* (Al, Ta) co-doped anatase TiO2 (1 Al_Ti + 1 Ta_Ti in 8 f.u.), space group P-42m, lowest-energy configuration sampled, fully relaxed at zero pressure, a ≤ b in the parent anatase frame: PBEsol (remark: the same calculation in r2SCAN+rVV10 missed its lab check) soft-mode frequency along the a axis 212 cm^-1, frequency of the soft mode polarized along b 212 cm^-1, soft-mode frequency ω_s in the c direction 347 cm^-1, proportion of the ionic dielectric response along a arising from the soft phonon 0.36, proportion of the ionic dielectric response along b arising from the soft phonon 0.36, soft-mode share of the c-axis lattice permittivity 0.86
* Al(CH3)2I adsorbed on Mo(111): RPBE//rev-vdW-DF2 (remark: the same calculation in rev-vdW-DF2 missed its lab check on binding energies; some starts fell apart, so it may be short-lived) harmonic free energy of adsorption at 10 Pa and 200 °C -0.85 eV, harmonic free energy of adsorption at 10 Pa and 300 °C -0.55 eV, harmonic free energy of adsorption at 10 Pa and 400 °C -0.25 eV
* reactant complex of the gas-phase ligand exchange Ir(acac)(CO)2 + AlH3 → IrH(CO)2 + AlH2(acac), singlet; acac: acetylacetonate: ωB97X-D3(BJ) d(Al–O) for the bond formed by the reaction 1.98 Å, Mayer bond order of the Al–O bond formed in the reaction 0.41
* hydroxylated α-cristobalite SiO2(101) (single silanols, 4.9 OH/nm²), band of the bend of OH bonded to Si (mixed with the Si-O stretch of OH bonded to Si; the lower in wavenumber of 2 such; 4 modes per cell) at the reacting site before the step O-H* + SiMe3Cl → O-SiMe2Cl* + CH4, in-plane cell area of 1.6 nm²: r2SCAN+rVV10 assigned motion's contribution to the vibrational band 63 %
* tetragonal (P42/nmc) ZrO2:Sr with Sr at a cation-site fraction of 3.12% and compensating V_O at an O-site fraction of 1.56%, -3% biaxial strain relative to the polar phase's (111) plane, lowest-energy orientation for this phase, one Zr31SrO63 SQS cell: HSE06 on r2SCAN+rVV10 geometries (remark: not checked against measurements; the tetragonal cell is distorted, and is tetragonal only on average) computed bandgap (counting any defect levels) 5.55 eV
* surface reaction W(CH3)3(CH)_ads → W(CH3)2(CH)_ads + CH3_ads over W(110): rev-vdW-DF2 (remark: this method missed its lab check) activation energy (E_a) relative to the adsorbed reactant state 0.18 eV
* RuCpEt(CO)2 adsorbed on hydroxylated monoclinic ZrO2(-111), with 4.5 bridging OH per nm², undissociated, 0.75 molecules/nm²: r2SCAN+rVV10 (remark: not checked against measurements) binding energy to the surface (negative if bound) -1.01 eV
* gas-phase dissociative electron attachment e⁻ + SiHEt3 → SiEt3⁻ + H: ωB97M-V//ωB97X-D3(BJ) (remark: not checked against measurements) minimum energy thermochemically required for the reaction at 0 K 2.99 eV
* Si0.5Ge0.5(100), with OH on each dimer's Si and H on its Ge, on alternate sides of the row, after replacing 0.8 OH per nm² by F, removal of one surface atom as SiF(g), surface area of 1.23 nm² per cell: rev-vdW-DF2//r2SCAN+rVV10 (remark: not checked against measurements; an upper bound; one random arrangement of the alloy) removal energy at the easiest site found, with any ligands taken from the surface 5.41 eV
* amorphous Al2O3 film surface with an areal OH density of 7.2/nm², reaction O-[C4H12NSi]* + AlMe2(OiPr) → O-AlMe(OiPr)* + [C4H12NSi]Me (AlMe2(OiPr) = isopropoxodimethylaluminium) at a full inhibitor layer of bis(dimethylamino)dimethylsilane (bound by SiMe2(NMe2)2 + H* → SiC4H12N* + C2H7N; 1.8 per nm²), A = 1.11 nm² per cell: r2SCAN+rVV10 (remark: not checked against measurements; one patch of a glass that a learned potential made; the slab has a lower form) apparent barrier (transition state vs. separated reactants) 0.71 eV, activation barrier from the adsorbed state 2.67 eV, reaction energy from the separated reactants to the adsorbed products -1.22 eV, energy of the separated products relative to the separated reactants 0.14 eV
* fluorosilicate glass (SiOF) with 7% F (modelled as Si36F8O68), reaction Si-O + H2O → Si-OH + H-O of one molecule with one Si-O bond, at one 1.62 Å bond picked for a low transition state, with the attacked Si bonded to 1 F and 3 O, and the leaving O to 2 Si at an angle of 135° to the bond, with the molecule beside it, before it reacts: r2SCAN+rVV10 (remark: the glass is a bond-switching model) QTAIM charge of the attacked Si center 3.28 e, Bader charge of the leaving oxygen -1.63 e, atoms-in-molecules (AIM) net charge of the molecule's oxygen -1.24 e, partial charge (Bader) on the transferred H 0.63 e
* Co(0001) (clean surface), Si atom (bonded to 2 N and 2 C) of intact adsorbed SiMe2(NMe2)2, at a coverage of 1.19/nm²: PBEsol ΔSCF on r2SCAN+rVV10 geometries (remark: not checked against measurements; the hole is probably overscreened in this small cell) core-level Si 2p3/2 binding-energy shift (relative to Si bonded to 2 N and 2 C in gaseous SiMe2(NMe2)2, after adding the adsorbate-free surface's work function) 0.89 eV